* Mg$_{4}$GaSn$_{2}$ (P1): DFT (r2SCAN) plasma frequency 3.32 eV, rms Fermi velocity 5.68 ×10⁵ m/s, resistivity times mean free path 27.5 ×10⁻¹⁶ Ω m², lowest plasma frequency 2.58 eV, highest plasma frequency 3.70 eV, resistivity times mean free path along best axis 23.3 ×10⁻¹⁶ Ω m²
* ZrTiN$_{2}$ (R-3m): DFT (r2SCAN) plasma frequency 7.33 eV, rms Fermi velocity 7.59 ×10⁵ m/s, resistivity times mean free path 7.20 ×10⁻¹⁶ Ω m², lowest plasma frequency 7.30 eV, highest plasma frequency 7.39 eV, resistivity times mean free path along best axis 7.09 ×10⁻¹⁶ Ω m²
* AgAu$_{6}$Ga$_{2}$ (Amm2): DFT (r2SCAN) plasma frequency 5.84 eV, rms Fermi velocity 8.90 ×10⁵ m/s, resistivity times mean free path 14.0 ×10⁻¹⁶ Ω m², lowest plasma frequency 5.62 eV, highest plasma frequency 6.08 eV, resistivity times mean free path along best axis 12.8 ×10⁻¹⁶ Ω m²
* Ba$_{2}$Ag$_{5}$Zn$_{5}$ (Amm2): DFT (r2SCAN) plasma frequency 3.47 eV, rms Fermi velocity 4.46 ×10⁵ m/s, resistivity times mean free path 20.5 ×10⁻¹⁶ Ω m², lowest plasma frequency 3.13 eV, highest plasma frequency 3.65 eV, resistivity times mean free path along best axis 18.6 ×10⁻¹⁶ Ω m²
* Y$_{2}$CuSn$_{2}$ (C2/m): DFT (r2SCAN) plasma frequency 2.51 eV, rms Fermi velocity 3.69 ×10⁵ m/s, resistivity times mean free path 32.1 ×10⁻¹⁶ Ω m², lowest plasma frequency 2.35 eV, highest plasma frequency 2.78 eV, resistivity times mean free path along best axis 26.3 ×10⁻¹⁶ Ω m²
* MoNi$_{4}$Pd (F-43m): DFT (r2SCAN) plasma frequency 3.11 eV, rms Fermi velocity 2.29 ×10⁵ m/s, resistivity times mean free path 12.5 ×10⁻¹⁶ Ω m², spin polarisation of current -2 %
* SrAg (Pnma): DFT (r2SCAN) plasma frequency 3.73 eV, rms Fermi velocity 5.73 ×10⁵ m/s, resistivity times mean free path 21.1 ×10⁻¹⁶ Ω m², lowest plasma frequency 3.10 eV, highest plasma frequency 4.13 eV, resistivity times mean free path along best axis 17.5 ×10⁻¹⁶ Ω m²
* SrLa$_{2}$InO (P4/mmm): r2SCAN+rVV10 plasma frequency 2.93 eV, rms Fermi velocity 4.49 ×10⁵ m/s, resistivity times mean free path 26.6 ×10⁻¹⁶ Ω m², lowest plasma frequency 2.42 eV, highest plasma frequency 3.15 eV, resistivity times mean free path along best axis 23.7 ×10⁻¹⁶ Ω m²